1. Ba$_{2}$OS in P4/mmm, No. 123: GGA-PBEsol E$_{f}$ -2.15 eV/atom
2. Br$_{4}$TlY in Cmmm, No. 65: PET-OMAD-S (machine-learned potential) E$_{f}$ -1.62 eV/atom